Task: estimate the r2SCAN on r2SCAN+rVV10 geometries result for the reaction Si-OH + H2S → Si-SH + H2O of one molecule with one Si-OH bond in amorphous SiO2 with one OH group to six Si (modelled as Si36O75H6) (at one 1.61 Å bond picked for a low transition state, with the attacked Si bonded to 4 O, and the leaving O to 1 H and 1 Si at an angle of 119° to the bond) (remark: not checked against measurements; the glass is a bond-switching model).
Answer: initial-state energy (molecule next to the bond) referenced to the free gas and the bare glass -0.18 eV

Q: What does r2SCAN give for a single Ag impurity atom in glassy SiO$_2$ with 1 OH group to 6 Si (in the +1 charge state, mean over the most stable site of each cell) (remark: this method missed its lab check; the glass is a bond-switching model)?
A: The shortest Ag–X distance (X = any atom) is 2.35 Å.